First-principles data

Q: What does r2SCAN+rVV10 give for the band of the torsion of OH bonded to Si (one mode per cell) at the reacting site after the step O-Ru(C5H5)* + H2O → O-Ru(OH)* + CpH (earlier: RuCp2 binds at O-H and loses Cp as CpH) on α-cristobalite SiO2(101) with 4.9 single silanols per nm² (1.6 nm² cell) (remark: the product may have lower forms)?
A: The relative contribution of the named vibration to the band is 64 %.

Q: What does r2SCAN+rVV10 give for the band of the bend of CH bonded to two C and Mo (the 5th highest in wavenumber of 6 such; one mode per cell) at the reacting site after the step aniline → NHPh* + H* (aniline dissociates at a bond to H) on pristine Mo(110) (1.1 nm² per periodic cell) (remark: the product may have lower forms)?
A: The relative contribution of the named vibration to the band is 55 %.

Q: What does r2SCAN+rVV10 give for the band of the bend of OH bonded to two Zn (mixed with the twist of SiH2 bonded to two O; torsion of OH bonded to Si; the higher in wavenumber of 2 such; one mode per cell) at the reacting site after the step O-SiH3* + H2O → O-SiH2(OH)* + H2 (earlier: SiH3(NiPr2) binds at O-H and loses NiPr2 as HNiPr2) on a-InGaZnO4 terminated by OH at an areal density of 6.9 nm⁻² (1.2 nm² per periodic cell) (remark: one small patch, and a learned potential made the glass; the product may have lower forms)?
A: The relative contribution of the named vibration to the band is 50 %.